DFT results

At the r2SCAN+rVV10 level, a Ge(111) (Fd-3m)/La₂O₃(01-11) (P-3m1) junction, fit 2 shows a work of separation W_sep of 1.50 J/m², a minimum interfacial distance of 1.87 Å and an interfacial dipole of 2.28 eV. At the r2SCAN+rVV10 level, a Mo(110) (Im-3m)/WC(10-10) (P-6m2) junction, fit 3 shows a work of separation W_sep of 5.87 J/m², a minimum interfacial distance of 1.99 Å and a work function difference (Mo minus WC) of -0.725 eV. According to r2SCAN+rVV10, a GaAs(110) (F-43m)/Cu₂GeSe₃(010) (Cc) junction has a work of separation W_sep of 1.43 J/m², a minimum interfacial distance of 2.33 Å and an interfacial dipole of -0.399 eV. At the r2SCAN+rVV10 level, a CaF₂(110) (Fm-3m)/LaOBr(001) (P4/nmm) junction shows a work of separation W_sep of 0.216 J/m², a minimum interfacial distance of 3.12 Å and an interfacial dipole of -0.0162 eV. At the r2SCAN+rVV10 level, Fm-3m MgO(100) on I-43m Ca4Al6O13(100), fit 2 shows a work of separation W_sep of 1.37 J/m², a minimum interfacial distance of 1.74 Å and an interfacial dipole of 1.31 eV. According to r2SCAN+rVV10, a TiN(100) (Fm-3m)/SrTiO₃(100) (Pm-3m) junction (remark: this method failed a lab check: work of separation) has a work of separation W_sep of 1.57 J/m². At the r2SCAN+rVV10 level, a ZnS(110) (F-43m)/LaCrO₃(001) (Pnma) junction shows a work of separation W_sep of 1.24 J/m², a minimum interfacial distance of 2.01 Å and an interfacial dipole of 1.23 eV. According to r2SCAN+rVV10, a ZrC(100) (Fm-3m)/CaO(100) (Fm-3m) junction (remark: this method failed a lab check: work of separation) has a work of separation W_sep of 2.25 J/m². According to r2SCAN+rVV10, P-3m1 MgI2(0001) on P-3m1 BaMg2Sb2(0001) has a work of separation W_sep of 0.206 J/m², a minimum interfacial distance of 3.39 Å and an interfacial dipole of -0.473 eV. According to r2SCAN+rVV10, a CaZrO₃(100) (Pnma)/Ga₂AsP(112) (P-4m2) [zincblende (110)] junction has a work of separation W_sep of 1.39 J/m², a minimum interfacial distance of 1.90 Å and an interfacial dipole of -1.14 eV. According to r2SCAN+rVV10, a RbF(100) (Fm-3m)/BaSiO₃(001) (P2₁2₁2₁) junction has a work of separation W_sep of 0.395 J/m², a minimum interfacial distance of 2.66 Å and an interfacial dipole of -1.04 eV. At the r2SCAN+rVV10 level, Fm-3m Xe(110) on Pnma Ca2Si(011) shows a work of separation W_sep of 0.135 J/m², a minimum interfacial distance of 3.47 Å and an interfacial dipole of -0.512 eV. According to r2SCAN+rVV10, P-3m1 HfS2(0001) on I-42d AgAlS2(110) has a work of separation W_sep of 0.205 J/m², a minimum interfacial distance of 3.33 Å and an interfacial dipole of -0.0145 eV. According to r2SCAN+rVV10, a PtCoO₂(0001) (R-3m)/Li(111) (Im-3m) junction, fit 2 has a work of separation W_sep of 5.29 J/m², a minimum interfacial distance of 1.93 Å and a work function difference (PtCoO₂ minus Li) of 4.97 eV. At the r2SCAN+rVV10 level, an Ar(111) (Fm-3m)/CaCd₂Sb₂(0001) (P-3m1) junction shows a work of separation W_sep of 0.195 J/m², a minimum interfacial distance of 3.51 Å and an interfacial dipole of -0.286 eV. According to r2SCAN+rVV10, a BaCO₃(100) (Pnma)/CaAl₄O₇(100) (C2/c) junction has a work of separation W_sep of 1.22 J/m², a minimum interfacial distance of 1.94 Å and an interfacial dipole of -0.696 eV. At the r2SCAN+rVV10 level, a CaF₂(110) (Fm-3m)/MgF₂(110) (P4₂/mnm) junction, fit 2 shows a work of separation W_sep of 0.797 J/m², a minimum interfacial distance of 1.92 Å and an interfacial dipole of -2.14 eV. According to r2SCAN+rVV10, a GdVO₄(100) (I4₁/amd)/CdTe(110) (F-43m) junction has a work of separation W_sep of 0.592 J/m², a minimum interfacial distance of 2.30 Å and an interfacial dipole of -0.0476 eV. According to r2SCAN+rVV10, a LaMg₃(111) (Fm-3m)/AlF₃(0001) (R-3c) junction (remark: this method failed a lab check: work of separation) has a work of separation W_sep of 1.48 J/m². According to r2SCAN+rVV10, a NaBr(100) (Fm-3m)/AlSb(100) (F-43m) junction, fit 2 has a work of separation W_sep of 0.249 J/m², a minimum interfacial distance of 2.53 Å and an interfacial dipole of -0.911 eV. At the r2SCAN+rVV10 level, Im-3m Mo(111) on P63/mmc BN(0001), fit 2 (remark: this method failed a lab check: work of separation) shows a work of separation W_sep of 0.511 J/m². According to r2SCAN+rVV10, a Zr₂InN(0001) (P6₃/mmc)/CaF₂(111) (Fm-3m) junction (remark: this method failed a lab check: work of separation) has a work of separation W_sep of 0.602 J/m². At the r2SCAN+rVV10 level, a Rh(100) (Fm-3m)/TiIr₃(100) (Pm-3m) junction, fit 2 shows a work of separation W_sep of 6.89 J/m², a minimum interfacial distance of 2.69 Å and a work function difference (Rh minus TiIr₃) of 0.0308 eV. According to r2SCAN+rVV10, Fm-3m Al(100) on R-3m BaGeF6(10-10), fit 4 (remark: this method failed a lab check: work of separation) has a work of separation W_sep of 0.214 J/m².